At the r2SCAN+rVV10 level, InMe3 adsorbed on fluorinated rutile SnO2(110), with 4.7 terminal F and 4.7 bridging F per nm² (coverage 0.78 per nm², reacted: split into InC2H6 (on F) and CH3 (on F), 1 In-C bond opened) (remark: electrons probably enter the slab's conduction band, so it's sensitive to the cell and method) shows a shortest adsorbate–surface In–F distance of 2.20 Å and a shortest adsorbate–surface C–F distance of 1.45 Å.